An Ag-for-Al substitution (Ag_Al) (next to 10 Al and 2 Mo) in Al5 Mo1 [C2/c] (1 in 30) was studied in hybrid DFT (HSE06), where its DOS near EF (about ±0.4 eV) equals 0.151 states/eV per atom. a (101)-oriented sodium alanate surface [I4_1/a] (4.5 Å film) was studied in HSE06+BSE, where its exciton binding energy (lowest direct state) equals 2.173 eV and its optical gap (lowest bright exciton) equals 4.023 eV.